Computed values

Compound & Symmetry & System & Theory & Result \\
\hline
TiO$_{2}$-II & - & -1% isotropic strain within the (100) plane & rigid-ion Morse (force field) & strain energy 2.759 meV/atom; average in-plane normal stress (+ tensile, − compressive) -4.291 GPa \\
As1 Ga2 In1 N2 & P3m1 & - & r²SCAN+D3(BJ) & DOS near E$_{F}$ (about ±0.2 eV) 0.099 states/eV per atom \\